β-NaFeO2-type cadmium germanium nitride by derived from G0W0 from HSE06 → G₀W₀ quasiparticle gap opening relative to HSE06 0.40 eV
Al2Ca5Sb6 [Pbam] by derived from G0W0 from HSE06 → G₀W₀ quasiparticle gap opening relative to HSE06 0.28 eV
Ca4As2S [I-42d] by derived from G0W0 from HSE06 → G₀W₀ quasiparticle gap opening relative to HSE06 0.60 eV
Al2GeSe [I-42d] by derived from G0W0 from HSE06 → G₀W₀ quasiparticle gap opening relative to HSE06 0.42 eV
PrLiS2 [R-3m] by derived from G0W0 from HSE06 (remark: 4f levels left out) → G₀W₀ quasiparticle gap opening relative to HSE06 0.86 eV
Al4Ga2O9 [C2/m], start: HSE06 by derived from G0W0 from HSE06 → G₀W₀ quasiparticle gap opening relative to HSE06 1.70 eV
BaW2O9Se [P21] by derived from G0W0 from HSE06 → G₀W₀ quasiparticle gap opening relative to HSE06 1.04 eV
α-Hg3S2Cl2 [I213] by derived from G0W0 from HSE06 → G₀W₀ quasiparticle gap opening relative to HSE06 0.74 eV
Ba2Bi2O5 [P21/c] by derived from G0W0 from HSE06 → G₀W₀ quasiparticle gap opening relative to HSE06 0.66 eV
Zn3MgTe4 [I-42m] by derived from G0W0 from HSE06 → G₀W₀ quasiparticle gap opening relative to HSE06 0.54 eV
AlCdSbTe [R3m] by derived from G0W0 from HSE06 → G₀W₀ quasiparticle gap opening relative to HSE06 0.35 eV